Sn incorporated on the Si sublattice (SnSi) in zircon (ZrSiO4) was studied in DFT (r2SCAN) (remark: this charge state isn't settled), where its nearest-neighbor Sn-O distance (charge state -2) equals 2.05 angstrom and its off-center displacement of Sn (charge state -2) equals 0.65 angstrom.